First-principles data

## amorphous indium zinc oxide with an atomic In:Zn ratio of 2:1, In atom (bonded to 6 O; 2.72 Å from the defect) at interstitial H (charge -1; as H on metal; nearest metals Zn at 1.7 Å, In at 1.9 Å, In at 2.7 Å, In at 3.1 Å and In at 3.2 Å)
HSE06 on r2SCAN geometries results
remark: such values missed their lab check, which had only other elements; a learned potential made the glass; usually not the lowest form at this charge
C_Q(¹¹⁵In): -347 MHz

## In-Ga-Zn oxide (amorphous, 10:1:1 metal atomic ratio), In atom (bonded to 5 O; 3.84 Å from the defect) at an O vacancy (charge 0; the missing O was bonded to 2 In, 1 Ga and 1 Zn; nearest metals In at 1.4 Å, Ga at 1.7 Å, In at 2.5 Å, Zn at 2.6 Å and In at 3.5 Å)
DFT-r2SCAN results
remark: such values missed their lab check, which had only other elements; a learned potential made the glass
C_Q(¹¹⁵In): 158 MHz
EFG asymmetry parameter η: 0.81